* Sc4InN5 (C2/m), (100) surface, 13.8 Å film: DFT (r2SCAN) ionization potential 3.3 eV
* zirconium(IV) oxide (Pca2<sub>1</sub>), (100) surface, 7.9 Å thick film: DFT (PBEsol) ionization potential 7.3 eV